Ga2AlB2Sb5 (Cm)
functional: DFT (r2SCAN)
density: 5.451 g cm⁻³
average distance from each atom to its closest neighbor: 2.422 Å
a: 21.47 Å
cell length b: 4.071 Å
unit cell dimension c: 5.763 Å
β (conventional cell): 105.5 degrees